cubic perovskite BaCrO<sub>3</sub> in Pm-3m
functional: DFT (PBEsol)
remark: not the ground state
elastic constant C44: 133.8 GPa
largest spin moment on one atom: 1.854 μB
Poisson's ratio (Hill average): 0.292
longitudinal speed of sound in a polycrystal: 6.672 km/s
transverse speed of sound in a polycrystal: 3.614 km/s
elastic Debye temperature: 528.5 K

21R-SiC
functional: non-SCC DFTB (tight binding)
elastic constant C44: 168.2 GPa
Poisson's ratio (Hill average): 0.141
Vickers hardness (empirical estimate): 28.15 GPa
longitudinal speed of sound in a polycrystal: 11.89 km/s
transverse speed of sound in a polycrystal: 7.683 km/s
elastic Debye temperature: 1145 K
experiment: longitudinal speed of sound 13270 m/s (21R, 300 K); SiC (3C, F-43m): Debye temperature 1200 K; SiC (phase not stated): Poisson's ratio 0.17 (dense ceramic), Knoop hardness 2600 kgf/mm² (298 K), transverse speed of sound 7.57 km/s (typical polycrystalline ceramic, density 3.16 g/cm3)